Calculated properties

ordered ZnTe0.25S0.75 (P-43m) / MACE-MPA-0 (machine-learned potential) / energy of mixing from ZnTe and ZnS in the F-43m structure: 63.91 meV/atom